Computed values

When K7Si3C32F21 (space group P1) is calculated with r2SCAN+rVV10, the modulus of elasticity in shear is 41 GPa and the Young's modulus (Y) is 102 GPa.

We ran LDA on Ti₄NbOs₂Cu (space group P4/mmm, #123) and found that its ρ is 10.51 g/cm3 and its density of states at the Fermi energy is 0.87 per eV per atom.